Task: estimate the r2SCAN result for AgIn5O8 (F-43m).
Answer: F_vib(50 K) 55 meV per atom, F_vib(100 K) 53 meV per atom, F_vib(200 K) 41 meV per atom, F_vib(298 K) 20 meV per atom, F_vib(600 K) -80 meV per atom and F_vib(1000 K) -270 meV per atom

Q: What does r2SCAN give for LiNbO3-type zinc metastannate (R3c) (at T = 600 K)?
A: The percentage ratio of third-order to harmonic forces under classical thermal sampling is 21, the % of heat-carrying phonon scattering from 4ph processes is 23 and the percentage contribution of tunneling to thermal conductivity is 17.

Task: estimate the r2SCAN result for La3AlCrS7 (lanthanum aluminum chromium sulfide) (P2_1) (at T = 600 K).
Answer: phonon thermal conductivity (κph) 0.65 W/(m·K), κ_lat without phonon-isotope scattering 0.65 W/(m·K), lattice thermal conductivity of a polycrystal with 100 nm grains 0.60 W/(m·K), thermal diffusivity α (lattice only) 0.37 mm²/s, constant-volume volumetric heat capacity ρc_v 1.76 MJ/(m³ K) and heat-capacity-weighted phonon–phonon linewidth in per cent of frequency 7.3

Task: estimate the r2SCAN result for magnesium metastannate (R3c) (at T = 300 K).
Answer: phonon frequency below which 50% of the heat is carried for a grain size of 100 nm 108 1/cm and phonon frequency below which 90% of the heat is carried for a grain size of 100 nm 214 1/cm